| crystal | case | theory | remark | core-level Ru 3d5/2 binding energy (from the Fermi level, calibrated to one measured line) [eV] | core-level Ru 3d5/2 binding-energy shift (relative to the substrate's own line) [eV] | initial-state part of the Ru 3d5/2 shift (relative to the substrate's own line) [eV] | final-state (screening) part of the Ru 3d5/2 shift (relative to the substrate's own line) [eV] |
|---|---|---|---|---|---|---|---|
| pristine ruthenium (0001) substrate | surface Ru atom (bonded to 9 Ru, and to Br of the adsorbate; level with the adsorbate-free surface's top heavy atom; one of 3 alike) beside reacted HBr (split into Br (on Ru) and H (on Ru)), coverage 0.99 per nm² | r²SCAN ΔSCF on r²SCAN+rVV10 geometries | other products may be lower | 279.67 | -0.33 | -0.27 | -0.06 |